At the r2SCAN meta-GGA level, TiTaC<sub>2</sub> (space group #12) (+2.25% axial strain in the [001] direction) shows a V/N of 11 Å^3/atom. At the PET-OMat-S (machine-learned potential) level, In<sub>6</sub>P<sub>5</sub>As (space group #25) (remark: without LO-TO splitting) shows an ω<sub>max</sub>(Γ) of 320 cm^-1. At the optB88-vdW level, L12 MgAg<sub>3</sub> (under biaxial strain of +1.5% in the (001) plane, other dimensions fixed) shows a calculated E<sub>gap</sub> of 0.0 eV. At the LAK level, SrMn2As2 (space group P-3m1) (remark: doubtful: it includes the strain energy of another functional's geometry) shows a ΔH<sub>f</sub> of -0.8 eV per atom. According to HSE06@PBE, ordered Mg<sub>0.25</sub>Cd<sub>0.5</sub>Zn<sub>0.25</sub>O (space group #6) (strained +5.4% in shear between [100] and [010]) has a calculated E<sub>gap</sub> of 2.0 eV. At the DFT (PBEsol) level, rutile-type calcium bromide (remark: without LO-TO splitting) shows an ω<sub>max</sub>(Γ) of 206 cm^-1. At the PET-OMat-S (machine-learned potential) level, Ga<sub>2</sub>AlN<sub>2</sub>As (space group #156) shows a ΔH<sub>f</sub> of -0.3 eV per atom. At the DFT (PBEsol) level, Sn<sub>2</sub>GeSeTe<sub>2</sub> (space group #164) (-0.8% (0001) biaxial strain) shows a V/N of 27 Å^3/atom.